SrCuBi in I4₁md, #109 / r2SCAN+D3(BJ) / volume 27.4 Å³ per atom